r²SCAN+rVV10 run on clean (001)-oriented slab of monoclinic ZrO2, etch step CHF3(g) → CF2 (near the surface, with no covalent bond to it) + F (on 2 Zr) + H (on 1 O) (CHF3 breaking its C-F bond), 1.07 nm^2 surface supercell (remark: other bonds change too; the surface is metastable, as it has a lower form) finished: zero-point correction to the activation barrier (from the adsorbed state) = -0.18 eV, zero-point correction to the transition-state energy (relative to the separated reactants) = -0.15 eV
HSE06 run on near-interface Hf_Si in SiO2/4H-SiC (polar faces), 2.5 Å into the amorphous SiO2 from interface 2, the C face, (000-1), of 4H-SiC against SiO2, at a site bonded to 1 C + 3 O (remark: one site in one model; its rebonding leaves an atom further out short of a bond) finished: net spin moment (charge state -2) = 0.00 μB, length of the Hf atom's shortest bond, to O (charge state -2) = 1.916 Å, intrinsic atomic orbital (IAO) charge of the Hf atom (charge state -2) = 1.57 e
r2SCAN run on beta-SiC, Co_Si, μ_tot(q = +1) = 0 μB, μ_tot(q = 0) = 1 μB finished: mass-weighted displacement ΔQ between the charge states (+1/0) = 0.74 amu^½ Å, largest displacement of an atom between the charge states (+1/0) = 0.08 Å
r²SCAN on HSE06 geometries run on alpha-Al2O3, (La_Al–Hf_Al) defect complex, charge +2, spin 1/2, about C1 symmetry, nucleus: Al with 6 O at 1.78 to 2.03 Å, 1.97 Å from the atom with the most spin finished: quadrupole coupling eQVzz/h of ²⁷Al = 5.15 MHz, net spin on the atom (in its Voronoi cell) = -0.006 electrons
HSE06 run on P on Cl's site in free-standing monolayer ZrNCl (β) (remark: such sites, shapes and spins missed their lab check) finished: net spin moment (charge 0) = 0.0 μB, distance from the P atom to its nearest neighbour, N (charge 0) = 1.95 Å, Bader charge of the P atom (charge 0) = -0.39 e, net spin moment (charge -1) = 1 μB, distance from the P atom to its nearest neighbour, Zr (charge -1) = 2.67 Å, Bader charge of the P atom (charge -1) = -0.96 e
r2SCAN run on MoSi2 (P6222), C40 structure, in shear on (0001) along [01-10], other stresses relaxed (remark: treated as a metal, though r2SCAN gives it a small gap) finished: strain energy (at 1.4% shear strain) = 1.3 meV/atom, strain energy (at 3.5% shear strain) = 8.0 meV/atom, strain energy (at 7% shear strain) = 31.7 meV/atom, strain energy (at 10.5% shear strain) = 70.5 meV/atom, strain energy (at 14% shear strain) = 123.5 meV/atom, strain energy (at 17.5% shear strain) = 189.0 meV/atom
r2SCAN run on Mg on Si sites at the (211) twin boundary in C11b WSi2, solute on the Si site 2.0 Å away from the interface plane, boundary area of 0.85 nm² per solute atom (remark: not checked against measurements) finished: segregation energy from a substitutional site in bulk WSi2 (negative if bound) = 0.21 eV
LAK with a full core hole on r²SCAN geometries run on amorphous InGaZnO4 cooled from the melt at 3 K/ps, O atom (neighbours Ga at 1.96 Å (which has 5 O), In at 2.16 Å (6 O), In at 2.21 Å (6 O), In at 2.26 Å (5 O)), defect-free quenched configuration #6, spectral broadening 1 eV, measured ZnO peak used as the energy calibration standard (remark: not checked against measurements; a learned potential made the glass) finished: peak cross-section of the O K-edge absorption (1st of 3 peaks) = 1.25 Mb, peak cross-section of the O K-edge absorption (2nd of 3 peaks) = 0.71 Mb, peak cross-section of the O K-edge absorption (3rd of 3 peaks) = 0.59 Mb